DFT results

PET-OMat-S+D3(BJ) (machine-learned potential) run on LiZnN in F-43m, cubic, -1% uniaxial strain along [111] (remark: without LO-TO splitting) finished: top optical phonon = 498 cm-1
PBEsol run on BaAg2SiS2Te2 in C2, monoclinic, +1.6% biaxial strain in the (001) plane finished: calculated smallest direct gap = 0.508 eV
PET-OMAD-S (machine-learned potential) run on GaAlB2As4 in Amm2, orthorhombic finished: shear modulus (Hill average) = 54.65 GPa, Young's modulus (Hill average) = 136.8 GPa, Poisson's ratio (Hill average) = 0.251, Vickers hardness (empirical estimate) = 8.253 GPa, longitudinal speed of sound in a polycrystal = 5.829 km/s, transverse speed of sound in a polycrystal = 3.360 km/s
PBEsol run on La2YScO6 in R3, rhombohedral (remark: doubtful) finished: mean electron mass = 0.72 m_e